Computed values

r2SCAN molecular dynamics gives the recoil ejection of SiF2 from the surface of α-quartz SiO2(0001) with 9.7 F per nm² (kick along the outward normal to the group SiF2 as a whole, which has 2 Si-O bonds to the surface and whose Si lies 1.29 Å below the highest atom, 1.44 nm² cell at 0 K, one trajectory after a recoil of 17.83 eV, the departing fragment being the kicked atoms with any ligands that hung on them, less any that have broken away) (remark: may be off, as the trajectory didn't conserve energy well) a kinetic energy of the departing fragment along the normal (at 235.35 fs) of 0.16 eV, a kinetic energy of the departing fragment along the normal (at 295.35 fs) of 0.15 eV and a kinetic energy of the departing fragment along the normal (at 361.56 fs) of 0.39 eV.

r2SCAN molecular dynamics predicts that the recoil ejection of HfF from the surface of F-bearing amorphous HfO2, rearranged (kick along the outward normal to the group HfF as a whole with ligands that it shared with its neighbours, which has 4 Hf-O, 2 Hf-F and 1 F-Hf bonds to the surface and whose Hf lies 3.49 Å below the highest atom, 1.19 nm² cell at 0 K, one trajectory after a recoil of 26.12 eV, the departing fragment being the kicked atoms with any ligands that hung on them, less any that have broken away) (remark: a learned potential made the glass) has a kinetic energy of the departing fragment along the normal (at 10.21 fs) of 23.97 eV, a kinetic energy of the departing fragment along the normal (at 21.59 fs) of 19.62 eV, a kinetic energy of the departing fragment along the normal (at 33.96 fs) of 15.49 eV, a kinetic energy of the departing fragment along the normal (at 47.51 fs) of 12.86 eV, a kinetic energy of the departing fragment along the normal (at 60.82 fs) of 11.39 eV and a kinetic energy of the departing fragment along the normal (at 77.79 fs) of 7.78 eV.